* an As vacancy near the interface of Al2O3 on As-terminated In0.5Ga0.5As(001), 9.7 Å into the In0.5Ga0.5As from interface 1, the upper As-terminated (001) face of In0.5Ga0.5As against Al2O3, at a site bonded to 2 Ga + 2 In: HSE06 hybrid DFT (remark: one site in one model) net magnetic moment (spin only) in charge state +2 1 μB, d_min(In–In) across the vacancy, q = +2 3.87 Å, maximum Hirshfeld spin moment on a single atom (In), charge state +2 0.25 μB
* one Si atom replacing C in the vicinity of the SiO2/4H-SiC(1-100) interface, 5.6 Å inside the 4H-SiC as measured from interface 1, site with 4 bonds to Si: HSE06 hybrid DFT (remark: one site in one model) net magnetic moment (spin only) in charge state 0 0.00 μB, nearest-neighbor distance of the Si atom, to Si, charge state 0 2.135 Å, partial charge of the silicon atom from intrinsic atomic orbitals, charge state 0 -0.25 e